DFT results

Calculations on Sr2Sn3O8 [C2/m] with r2SCAN, from the elastic constants yield a longitudinal elastic wave velocity of the polycrystalline aggregate of 5.59 km s⁻¹, a v_t (polycrystal) of 2.87 km s⁻¹ and a Debye temperature θ_D calculated from elastic constants of 384 K.